Computed values

[r2SCAN+rVV10] BrFSn (Aem2, No. 39): magnetic moment = 0.00 μB per atom
[DFT-r2SCAN] titanium nickel phosphide (Ti3Ni5P4) (Pm, No. 6): magnetic moment = 0.00 μB per atom
[DFT-HSE06] β-Cu2HgI4: magnetic moment = 0.00 μB per atom
[r2SCAN+rVV10] CaAs (P63/mmc): magnetic moment = 0.00 μB per atom
[DFT-r2SCAN] NbOCl3·H2O (P21/m): magnetic moment = 0.00 μB per atom
[DFT-r2SCAN] P3Si2 (Imm2, No. 44): magnetic moment = 0.00 μB per atom
[r2SCAN+rVV10] potassium gold bromide (KAuBr2) (I4/mcm, No. 140): magnetic moment = 0.00 μB per atom
[r2SCAN+rVV10] potassium copper selenide (K4Cu11Se13) (I-42m, No. 121): magnetic moment = 0.00 μB per atom
[r2SCAN+rVV10] scandium gold germanide (ScAuGe) (P63mc, No. 186): magnetic moment = 0.00 μB per atom
[DFT-PBEsol] half-Heusler BiPdZr: magnetic moment = 0.00 μB per atom
[DFT-PBEsol] Ho5Mg3P5S2 (P3m1, No. 156) (remark: 4f moments left out): magnetic moment = 0.00 μB per atom
[DFT-r2SCAN] CaAl2Si2-type BaCd2As2 (P-3m1): magnetic moment = 0.00 μB per atom